Simulation summary

| formula | space group | system | functional | remark | result |
|---|---|---|---|---|---|
| wurtzite GaN with Mg on 8.33% of the cation sites and Hf on 8.33% of the cation sites | - | (0001) film at 0% biaxial strain, one quasi-random Ga40Mg4Hf4N48 cell, uniform polarization reversal through the layered hexagonal structure | DFT (LDA) | not checked against measurements | ferroelectric switching barrier 437.2 meV per formula unit; energy difference between the reversed and initial states at fixed dopant positions 3.3 meV per formula unit; switched charge density along c divided by two (Ps) 128.9 μC/cm² |
| WN | Pm-3m | F migration by the interstitial mechanism, at rest F takes a site of N and pushes that atom out, under 1 bar each of HF and H2, as if the solution stayed dilute and no compound formed | RPBE + harmonic transition-state theory on rescaled r²SCAN geometries and vibrations | not checked against measurements; the lowest interstitial has a host atom off its site, which may take a high barrier to reach; in the undisturbed crystal it would dissolve less, bind to vacancies much more strongly and perhaps move faster; a lower path may have been missed; reaching this path from the most stable site may cost more | common logarithm of the permeability coefficient in atoms per metre per second at 400 °C -31.2; common logarithm of the permeability coefficient in atoms per metre per second at 800 °C -12.8 |
| hafnium | P6_3/mmc | fully relaxed (0001)[1-100] shear deformation | DFT-PBEsol | not checked against measurements | engineering shear strain γm corresponding to the stress maximum 15.8 % |
| iridium monosilicide | Pnma | interstitial Cd (Cd_i) diffusion, lattice constants ordered as b < a < c | RPBE on r²SCAN geometries | not checked against measurements | migration barrier Em (∥ [010]) 1.60 eV; 3D migration barrier 2.02 eV; solution energy at the highest saddle point, relative to bulk Cd 4.96 eV |
| the reaction SiH4* → SiH3* + H* on Ni/Si-terminated NiSi(111) precovered with 2.6 PF3 per nm² | - | 1.16 nm² cell | optB88-vdW//rev-vdW-DF2 | the same calculation in rev-vdW-DF2 missed its lab check on clean surfaces' barriers; the clean surface's value is doubtful | transition-state energy relative to that on the clean surface, both referenced to the gas phase 0.00 eV |
| clean silicon (100) surface with p(2×2) dimer buckling | - | band of the rock of CH3 bonded to Si (the 3rd highest in wavenumber of 3 such; one mode per cell) at the reacting site after the step SiMe3(NMe2) → SiMe3* + NMe2*, slab model with a cell area of 1.2 nm² | r²SCAN+rVV10 | the product may have lower forms | harmonic normal-mode frequency 676 1/cm; harmonic frequency with H replaced by D 508 1/cm |
| zinc-blende GaAs | F-43m | As on Ga's site next to Ga on As's site, charge +1, spin 1/2, about Cs symmetry, nucleus: As with 4 Ga at 2.45 to 2.46 Å, 3.97 Å from the atom with the most spin, mean of 2 alike | r²SCAN on HSE06 geometries | probably depends on the cell's size; sensitive to the k-mesh; rough, as it's sensitive to the k-mesh | CQ(⁷⁵As) -12.7 MHz |
| bixbyite indium oxide | Ia-3 | N_O-Ga_In complex, charge +2, spin 1/2, on the In site with 6 O at a mean 2.19 Å, about C1 symmetry, nucleus: In with 5 O at 2.16 to 2.18 Å and 1 N at 2.54 Å, 2.54 Å from the atom with the most spin | DD-PBE0 on HSE06 geometries | - | e²Qq/h of ¹¹⁵In 167 MHz; integrated spin magnetization in the atom's Voronoi volume -0.002 electrons |
| 4H-SiC(000-1) slab whose top-layer C atoms are each capped with a single H | - | etch step (*Si)3CH + NF2(g) → (*Si)3C• + NHF2(g) (NF2• taking H), lateral cell size: 0.98 nm² | HSE06-D3(BJ)//r²SCAN+rVV10 with a CCSD(T) cluster correction | this method missed its lab check on barriers; on the hexagonally stacked one of this polytype's two terraces; semilocal DFT tends to lower or remove radicals' barriers | transition-state energy relative to the separated reactants 0.89 eV |
| a Ga vacancy near the interface of pseudomorphic Al0.25Ga0.75N on GaN(0001) | - | 1.0 Å into the Al0.25Ga0.75N from interface 2, the N face, (000-1), of GaN against Al0.25Ga0.75N, at a site bonded to 4 N, Fermi level at the VBM of GaN, against α-Ga | HISS | one site in one model; a hybrid's energy for a metal is a doubtful reference; not checked against measurements | ΔEf, charge state 0 8.14 eV; ΔEf, charge state -1 9.73 eV; ΔEf, charge state -2 11.93 eV; ΔEf, charge state -3 14.54 eV |
| (100)-oriented LiF surface | - | reaction Li* + F* + CF3COOH(g) → Li(CF3COO)* + HF(g) at a top Li atom (originally bonded to 5 F), in-plane supercell area: 1.18 nm2 | HSE06-D3(BJ)//r²SCAN+rVV10 | not checked against measurements | reaction energy of ligand uptake 0.19 eV |
| amorphous gallium zinc oxide with an atomic Ga:Zn ratio of 2:1 | - | O atom (bonded to 3 Ga; 2.28 Å from the defect) at an O vacancy (charge +2; the missing O was bonded to 2 Ga and 2 Zn; nearest metals Ga at 2.1 Å, Zn at 2.2 Å, Ga at 2.4 Å, Ga at 3.5 Å and Zn at 3.5 Å) | DFT-r2SCAN | such values missed their lab check; a learned potential made the glass; includes a lasting rearrangement of the glass | C_Q (e²qQ/h) of ¹⁷O 4.20 MHz; EFG tensor asymmetry 0.49 |
| polar orthorhombic (Pca21) HfO2 with Be on 3.12% of the cation sites and compensating vacancies on 1.56% of the O sites | - | film orientation (001), biaxial strain 0%, one Hf31BeO63 SQS, switching path: uniform, via Pbcm, oxygen through the cation planes | r²SCAN+rVV10 | this method missed its lab check; real films switch at far lower fields | forward intrinsic coercive field (maximum-slope estimate from the switching path) 25.8 MV/cm; intrinsic coercive field from max. dE/dP along the path, backward switching 17.3 MV/cm |
| m-phase HfO2(001) on an amorphous SiO2 layer | - | Hf atom (bonded to 6 O at 2.06 to 2.23 Å; 1.9 Å from the defect's centre; 1.5 Å into the monoclinic HfO2 from the interface) at an O vacancy (charge +1; spin moment 1 μB; 0.7 Å into the monoclinic HfO2 from the interface) in a stack | HSE06 ΔSCF | atoms' shifts narrowly missed their lab check; one small model of the interface; the mean of any spin-split line; includes a move of the unpaired electrons, which photoemission may not show; the frozen core made Hf's shifts 21% too large in test molecules | Hf 4f BE shift vs. the same atom without the defect 0.40 eV |
| amorphous Ga-Zn oxide (Ga:Zn = 1:2) | - | Zn atom (bonded to 4 O; 3.47 Å from the defect) at interstitial H (charge +1; as a hydroxyl; nearest metals Zn at 2.4 Å, Zn at 2.5 Å, Ga at 2.6 Å, Zn at 2.7 Å and Ga at 3.4 Å) | LAK on r²SCAN geometries | such values missed their lab check; a learned potential made the glass; includes a lasting rearrangement of the glass | ⁶⁷Zn quadrupolar coupling constant C_Q 18.7 MHz |
| reaction HCOOH* → HCO* + OH* on Ru(10-15) precovered with 1.2 dmbd per nm² | - | 1.69 nm² cell, dmbd: 2,3-dimethylbutadiene | harmonic transition-state theory on r²SCAN+rVV10//rev-vdW-DF2 | the same calculation in rev-vdW-DF2 missed its lab check on clean surfaces' barriers; an adsorbed state may be short-lived | lg(k_fwd/s⁻¹) at 200 °C 8.8; lg(k_fwd/s⁻¹) at 300 °C 9.6; lg(k_fwd/s⁻¹) at 400 °C 10.2 |